Computed values

Within optB86b-vdW, Sc3Ti3Ru2Al4 (I4/mmm, no. 139) (remark: doubtful: it includes the strain energy of another functional's geometry) is found to have a Sc3RuAl2–Ti3RuAl2 mixing energy (P4/mmm endmembers as reference) of 20.39 meV/atom.